monoclinic NbBr4 [C2/m, monoclinic] was studied in DD-r²SCANH with spin-orbit coupling, where its computed band gap equals 2.28 eV.
triclinic Mn2VO4 [P-1, triclinic] was studied in r2SCAN, where its computed least direct gap equals 0.56 eV.